Calculated properties

[DFT-r2SCAN] Y13N15 (P4/nmm): formation energy = -1.80 eV/atom
[r2SCAN+D4] BiCdO2Cl (#99): formation energy = -1.39 eV/atom
[r2SCAN+rVV10] SrAgTeF (#129): formation energy = -2.17 eV/atom
[DFT-r2SCAN] Ti2Pt2N (#164): formation energy = -1.22 eV/atom
[r2SCAN+rVV10] PtSbSiS4Br3 (#2): formation energy = -0.61 eV/atom
[DFT-r2SCAN] PdGe2 (#58): formation energy = -0.18 eV/atom
[DFT-r2SCAN] monoclinic HfO2 (#14), NM calculation: formation energy = -3.80 eV/atom [experiment: HfO2 (monoclinic, P21/c): formation enthalpy = -1144.7 kJ/mol (298 K)]
[DFT-r2SCAN] Hg2SO4 (#13): formation energy = -1.05 eV/atom [experiment: formation enthalpy = -176.5 kcal/mol, or -1.093 eV/atom (291 K)]
[DFT-r2SCAN] NbCoCuIn (#216): formation energy = -0.01 eV/atom
[DFT-r2SCAN] Zr24Au10C12AsP (#11): formation energy = -0.83 eV/atom
[DFT-r2SCAN] Hf3NiPt2Sn3 (#44): formation energy = -0.94 eV/atom
[r2SCANh] Ca10As2S7 (P21/c): formation energy = -2.18 eV/atom
[DFT-r2SCAN] HgSc2HfS6 (#74): formation energy = -1.68 eV/atom
[DFT-HSE06] Sr7Sn23Sb2O32 (P1): formation energy = -1.57 eV/atom
[r2SCAN+rVV10] BaSrLaIn5As6 (#156): formation energy = -0.85 eV/atom
[DFT-r2SCAN] ZnSc4Hf(AsO4)6 (#12): formation energy = -2.25 eV/atom
[DFT-r2SCAN] Hf7SnO16 (#1): formation energy = -3.54 eV/atom
[r2SCAN+rVV10] Bi3IrSi4Te12 (#146): formation energy = -0.19 eV/atom
[DFT-r2SCAN] SrLa7Cr4Ru4O24 (#1): formation energy = -2.73 eV/atom
[r2SCAN+rVV10] KAgSnTe2 (#62): formation energy = -0.54 eV/atom
[DFT-HSE06] Bi16Ge3Si9O47(O2) (#1): formation energy = -1.85 eV/atom
[DFT-r2SCAN] Ag9Au2Sb (#12): formation energy = 0.02 eV/atom
[DFT-r2SCAN] Mn4ScN5 (#166): formation energy = -0.86 eV/atom
[r2SCAN+rVV10] ScAsO3 (#148): formation energy = -2.56 eV/atom